compound & system & theory & remark & result \\
\hline
amorphous multicomponent oxide with In, Ga and Zn cations in a mole ratio of 1:2:1 & Ga atom (neighbours O at 1.83, 1.87 and 1.91 Å; H at 1.53 Å; nearest metal Ga at 3.13 Å; 1.53 Å from the defect) at an O vacancy holding one H (charge -1; as H on metal; the missing O was bonded to 1 In, 2 Ga and 1 Zn; nearest metals Ga at 1.6 Å, In at 1.8 Å, Ga at 2.1 Å, Zn at 2.6 Å and Zn at 3.6 Å) & r2SCAN & such values missed their lab check; a learned potential made the glass; metals trap two of the electrons, and in HSE06 such forms are almost never as stable as charge +1 & nuclear quadrupole coupling constant C_Q of ⁷¹Ga -28.9 MHz; electric field gradient asymmetry parameter 0.19 \\
amorphous multicomponent oxide with In, Ga and Zn cations in a mole ratio of 1:3:2 & Ga atom (bonded to 4 O; 3.67 Å from the defect) at an O vacancy holding one H (charge -1; as H on metal; the missing O was bonded to 3 Ga; nearest metals Ga at 1.4 Å, In at 2.1 Å, Zn at 2.4 Å, Ga at 3.3 Å and Ga at 3.4 Å) & LAK on r2SCAN geometries & such values missed their lab check; a learned potential made the glass; metals trap two of the electrons, and in HSE06 such forms are almost never as stable as charge +1 & nuclear quadrupole coupling constant C_Q of ⁷¹Ga -17.3 MHz \\
amorphous InGaZnO4 (cooled at 3 K/ps) & Ga atom (bonded to 4 O at 1.84 to 1.87 Å), defect-free, quenched sample 1 & r2SCAN & such values missed their lab check; a learned potential made the glass & nuclear quadrupole coupling constant C_Q of ⁷¹Ga 25.0 MHz; electric field gradient asymmetry parameter 0.29 \\
amorphous Ga2O3 & Ga atom (bonded to 5 O; 3.98 Å from the defect) at interstitial H (charge -1; as a hydroxyl; nearest metals Ga at 2.4 Å, Ga at 2.4 Å, Ga at 2.8 Å, Ga at 3.2 Å and Ga at 3.4 Å) & HSE06 on r2SCAN geometries & such values missed their lab check; a learned potential made the glass; metals trap two of the electrons, and in HSE06 such forms are almost never as stable as charge +1; includes a lasting rearrangement of the glass & nuclear quadrupole coupling constant C_Q of ⁷¹Ga 22.7 MHz \\
amorphous multicomponent oxide with In, Ga and Zn cations in a mole ratio of 3:1:2 & Ga atom (bonded to 4 O; 3.55 Å from the defect) at an O vacancy holding one H (charge -1; as H on metal; the missing O was bonded to 3 In; nearest metals In at 1.5 Å, In at 2.2 Å, Ga at 2.5 Å, In at 2.7 Å and In at 3.5 Å) & LAK on r2SCAN geometries & such values missed their lab check; a learned potential made the glass; it may ionize in a larger cell; metals trap two of the electrons, and in HSE06 such forms are almost never as stable as charge +1; includes a lasting rearrangement of the glass & nuclear quadrupole coupling constant C_Q of ⁷¹Ga -10.8 MHz \\
amorphous multicomponent oxide with In, Ga and Zn cations in a mole ratio of 1:4:1 & Ga atom (bonded to 6 O; 2.55 Å from the defect) at an O vacancy holding two H (charge +2; as one H on metal and a hydroxyl; the missing O was bonded to 1 In and 2 Ga; nearest metals Ga at 1.6 Å, Ga at 2.0 Å, In at 2.6 Å, Ga at 3.2 Å and Ga at 3.3 Å) & LAK on r2SCAN geometries & such values missed their lab check; a learned potential made the glass & nuclear quadrupole coupling constant C_Q of ⁷¹Ga 23.2 MHz \\
amorphous multicomponent oxide with In, Ga and Zn cations in a mole ratio of 2:2:1 & Ga atom (bonded to 5 O at 1.89 to 2.00 Å), defect-free, quenched sample 4 & r2SCAN & such values missed their lab check; a learned potential made the glass & nuclear quadrupole coupling constant C_Q of ⁷¹Ga 21.8 MHz; electric field gradient asymmetry parameter 0.42 \\
amorphous ternary oxide containing indium and gallium in a mole ratio of 3 to 1 & Ga atom (bonded to 5 O; 3.42 Å from the defect) at interstitial H (charge -1; as H on metal; nearest metals Ga at 1.5 Å, In at 2.3 Å, In at 2.5 Å, In at 3.3 Å and Ga at 3.4 Å) & LAK on r2SCAN geometries & such values missed their lab check; a learned potential made the glass; usually not the lowest form at this charge; includes a lasting rearrangement of the glass & nuclear quadrupole coupling constant C_Q of ⁷¹Ga 15.0 MHz \\
amorphous In-Ga oxide (In:Ga = 1:1) & Ga atom (bonded to 5 O at 1.80 to 2.21 Å), defect-free, quenched sample 4 & r2SCAN with semicore states & such values missed their lab check; a learned potential made the glass & nuclear quadrupole coupling constant C_Q of ⁷¹Ga 28.7 MHz \\
amorphous Ga-Zn oxide (Ga:Zn = 5:1) & Ga atom (bonded to 4 O and 1 H; to 4 O without the defect; 1.72 Å from the defect) at interstitial H (charge -1; as H on metal; nearest metals Zn at 1.7 Å, Ga at 1.7 Å, Zn at 3.1 Å, Ga at 3.2 Å and Zn at 3.2 Å) & HSE06 on r2SCAN geometries & such values missed their lab check; a learned potential made the glass; usually not the lowest form at this charge; includes a lasting rearrangement of the glass & nuclear quadrupole coupling constant C_Q of ⁷¹Ga -13.3 MHz \\
amorphous ternary oxide containing indium and gallium in a mole ratio of 1 to 5 & Ga atom (bonded to 4 O; 3.54 Å from the defect) at an O vacancy (charge +2; the missing O was bonded to 4 Ga; nearest metals Ga at 2.2 Å, Ga at 2.2 Å, Ga at 2.5 Å, Ga at 2.7 Å and Ga at 3.5 Å) & HSE06 on r2SCAN geometries & such values missed their lab check; a learned potential made the glass & nuclear quadrupole coupling constant C_Q of ⁷¹Ga -25.4 MHz \\
amorphous multicomponent oxide with In, Ga and Zn cations in a mole ratio of 1:3:6 & Ga atom (with a share of the trapped electrons; neighbours O at 1.82, 1.85 and 2.00 Å; nearest metal Ga at 2.53 Å; 1.67 Å from the defect) at an O vacancy (charge 0; the missing O was bonded to 1 In, 2 Ga and 1 Zn; nearest metals Ga at 1.6 Å, Ga at 1.7 Å, Zn at 1.8 Å, In at 2.8 Å and Ga at 3.2 Å) & HSE06 on r2SCAN geometries & such values missed their lab check; a learned potential made the glass & nuclear quadrupole coupling constant C_Q of ⁷¹Ga 25.1 MHz; electric field gradient asymmetry parameter 0.81 \\
amorphous ternary oxide containing gallium and zinc in a mole ratio of 1 to 2 & Ga atom (bonded to 4 O; 3.93 Å from the defect) at an O vacancy holding two H (charge 0; as two H on metals; the missing O was bonded to 2 Ga and 1 Zn; nearest metals Ga at 1.8 Å, Zn at 2.0 Å, Zn at 2.5 Å, Zn at 2.6 Å and Zn at 3.5 Å) & LAK on r2SCAN geometries & such values missed their lab check; a learned potential made the glass; includes a lasting rearrangement of the glass & nuclear quadrupole coupling constant C_Q of ⁷¹Ga 14.5 MHz \\
amorphous ternary oxide containing gallium and zinc in a mole ratio of 1 to 1 & Ga atom (bonded to 4 O; 3.86 Å from the defect) at interstitial H (charge -1; as a hydroxyl; nearest metals Ga at 2.4 Å, Zn at 2.4 Å, Zn at 2.7 Å, Zn at 3.1 Å and Zn at 3.2 Å) & HSE06 on r2SCAN geometries & such values missed their lab check; a learned potential made the glass; metals trap two of the electrons, and in HSE06 such forms are almost never as stable as charge +1; includes a lasting rearrangement of the glass & nuclear quadrupole coupling constant C_Q of ⁷¹Ga 13.7 MHz \\
amorphous ternary oxide containing indium and gallium in a mole ratio of 2 to 1 & Ga atom (bonded to 5 O at 1.88 to 2.02 Å), defect-free, quenched sample 2 & r2SCAN & such values missed their lab check; a learned potential made the glass; the sign means little, as η is near 1 & nuclear quadrupole coupling constant C_Q of ⁷¹Ga 7.0 MHz; electric field gradient asymmetry parameter 0.96 \\
amorphous multicomponent oxide with In, Ga and Zn cations in a mole ratio of 2:1:1 & Ga atom (bonded to 4 O; 3.91 Å from the defect) at an O vacancy holding two H (charge +2; as one H on metal and a hydroxyl; the missing O was bonded to 4 In; nearest metals In at 2.0 Å, In at 2.3 Å, In at 2.4 Å, In at 2.7 Å and In at 3.6 Å) & LAK on r2SCAN geometries & such values missed their lab check; a learned potential made the glass & nuclear quadrupole coupling constant C_Q of ⁷¹Ga 21.2 MHz \\
amorphous multicomponent oxide with In, Ga and Zn cations in a mole ratio of 3:2:1 & Ga atom (bonded to 4 O; 3.41 Å from the defect) at an O vacancy (charge 0; the missing O was bonded to 2 In and 1 Ga; nearest metals In at 1.8 Å, In at 2.3 Å, Ga at 2.6 Å, Ga at 3.0 Å and Ga at 3.3 Å) & r2SCAN & such values missed their lab check; a learned potential made the glass; it may ionize in a larger cell; the sign means little, as η is near 1 & nuclear quadrupole coupling constant C_Q of ⁷¹Ga -9.1 MHz; electric field gradient asymmetry parameter 0.93 \\
amorphous multicomponent oxide with In, Ga and Zn cations in a mole ratio of 2:3:1 & Ga atom (bonded to 4 O at 1.83 to 1.86 Å), defect-free, quenched sample 2 & HSE06 on r2SCAN geometries & such values missed their lab check; a learned potential made the glass; the sign means little, as η is near 1 & nuclear quadrupole coupling constant C_Q of ⁷¹Ga 10.6 MHz \\
amorphous ternary oxide containing indium and gallium in a mole ratio of 1 to 2 & Ga atom (bonded to 5 O at 1.83 to 2.00 Å), defect-free, quenched sample 1 & r2SCAN & such values missed their lab check; a learned potential made the glass & nuclear quadrupole coupling constant C_Q of ⁷¹Ga -17.6 MHz; electric field gradient asymmetry parameter 0.55 \\
amorphous multicomponent oxide with In, Ga and Zn cations in a mole ratio of 4:2:3 & Ga atom (neighbours O at 1.81, 1.84 and 1.85 Å; H at 1.63 Å; nearest metal Zn at 2.79 Å; 1.63 Å from the defect) at an O vacancy holding one H (charge +1; as H on metal; the missing O was bonded to 1 In, 1 Ga and 1 Zn; nearest metals Ga at 1.8 Å, In at 2.1 Å, Zn at 2.4 Å, In at 3.2 Å and Zn at 3.3 Å) & LAK on r2SCAN geometries & such values missed their lab check; a learned potential made the glass & nuclear quadrupole coupling constant C_Q of ⁷¹Ga -11.3 MHz; electric field gradient asymmetry parameter 0.38 \\
amorphous multicomponent oxide with In, Ga and Zn cations in a mole ratio of 1:1:2 & Ga atom (bonded to 4 O; 2.83 Å from the defect) at interstitial H (charge +1; as a hydroxyl; nearest metals Ga at 2.4 Å, Zn at 2.6 Å, Zn at 2.8 Å, Ga at 2.8 Å and In at 3.0 Å) & r2SCAN & such values missed their lab check; a learned potential made the glass; the sign means little, as η is near 1 & nuclear quadrupole coupling constant C_Q of ⁷¹Ga 12.9 MHz; electric field gradient asymmetry parameter 0.97 \\